DFT results

r²SCAN+rVV10 run on GaAs(110) slab, initially bare, with F surface coverage of 5.9 atoms per square nanometre, cell area 1.35 nm² (remark: a rebuilt layer, which a real surface needn't reach; from a provisional projection) finished: mean ICOHP of the intact back bonds to As before the modification (lifted surface Ga bonded to 2 F of the added atoms) = -5.55 eV, mean ICOHP of the intact back bonds to As after the modification (lifted surface Ga bonded to 2 F of the added atoms) = -4.80 eV